Computed values

AM05 predicts that Co1 Rh1 [Amm2, orthorhombic] has a magnetization M of 1.0 μB per atom. sX-LDA predicts that Br3 Cl1 V1 [Pmn2$_1$, orthorhombic] (under 1 GPa) has a magnetization M of 0.2 μB per atom. DFT-PBEsol predicts that Co1 Mn1 Ni5 Pt1 [P4/mmm, tetragonal] has a magnetization M of 1.0 μB per atom. HSEsol gives Au9 Nb2 V1 [P-3m1, trigonal] a magnetization M of 0.8 μB per atom. r²SCAN+rVV10 gives Mn1 O4 Zn3 [P-43m, cubic] a magnetization M of 0.6 μB per atom. MS2 gives In2 Ni1 [Fm-3m, cubic] (same cell size and shape as AuIn$_2$) a magnetization M of 0.0 μB per atom. DFT-PBEsol gives Ba1 Ni1 O4 Sr2 [C2/c, monoclinic] (under 7.5 GPa) a magnetization M of 0.2 μB per atom. DFT-HSE06 gives Ti4WCu3 [P4/mmm] (on the lattice of Ti4WZn3) a magnetization M of 0.4 μB per atom. DFT-HSE06 predicts that D03 Fe3Ga [Fm-3m] has a magnetization M of 2.2 μB per atom. v2-sregTM gives Au8 Mn1 Ni1 Sc2 [I4/mmm, tetragonal] a magnetization M of 0.3 μB per atom. DFT-r2SCAN predicts that Ge1 Mo1 Y1 [P4/nmm, tetragonal] (same cell size and shape as YTaGe) has a magnetization M of 0.2 μB per atom. DFT-r2SCAN gives Cl1 Mg1 O4 Ru1 [C2/m, monoclinic] a magnetization M of 0.1 μB per atom.